Simulation summary

Crystal & Space group & Functional & Result & measured \\
\hline
cesium copper niobium telluride CsCu₂NbTe₄ & Pna2₁, #33 & r²SCAN+rVV10 & ∂E_g/∂p -55.1 meV/GPa; calculated band gap volume deformation potential 1.08 eV; calculated rate of change of the minimum vertical gap with the natural logarithm of volume 0.94 eV; bulk modulus (K) 19.6 GPa & - \\
C8H6AgN3 & P21/c & r²SCAN+rVV10 & ∂E_g/∂p -141 meV/GPa; calculated band gap volume deformation potential 2.15 eV; bulk modulus (K) 15.3 GPa & - \\
F₁₃H₄PSr₂ & P4₁22, #91 & DFT-r2SCAN & ∂E_g/∂p 94.9 meV/GPa; calculated band gap volume deformation potential -3.38 eV; calculated rate of change of the minimum vertical gap with the natural logarithm of volume -3.38 eV; bulk modulus (K) 35.6 GPa & - \\
monoclinic O₄PbSe & - & DFT-r2SCAN & ∂E_g/∂p 0.2 meV/GPa; calculated band gap volume deformation potential -0.01 eV; calculated rate of change of the minimum vertical gap with the natural logarithm of volume -0.28 eV; bulk modulus (K) 56.1 GPa & - \\
cesium silver phosphide Cs₂AgP & Cmcm, #63 & r²SCAN+rVV10 & ∂E_g/∂p -62.2 meV/GPa; calculated band gap volume deformation potential 1.38 eV; calculated rate of change of the minimum vertical gap with the natural logarithm of volume 0.96 eV; bulk modulus (K) 22.2 GPa & - \\
potassium magnesium hydride K₃Mg₂H₇ & I4/mmm, #139 & DFT-r2SCAN & ∂E_g/∂p 93.3 meV/GPa; calculated band gap volume deformation potential -2.64 eV; calculated rate of change of the minimum vertical gap with the natural logarithm of volume -1.31 eV; bulk modulus (K) 28.3 GPa & - \\
pyrite-type CoPS & - & DFT-r2SCAN & ∂E_g/∂p 8.7 meV/GPa; calculated band gap volume deformation potential -1.38 eV; calculated rate of change of the minimum vertical gap with the natural logarithm of volume -1.69 eV; bulk modulus (K) 159 GPa & - \\
silver fluoride AgF & P6₃/mmc, #194 & DFT-r2SCAN & ∂E_g/∂p 1.1 meV/GPa; calculated band gap volume deformation potential -0.06 eV; calculated rate of change of the minimum vertical gap with the natural logarithm of volume -1.29 eV; bulk modulus (K) 61.1 GPa & AgF (6-coordinated, Fm-3m): bulk modulus 61 GPa \\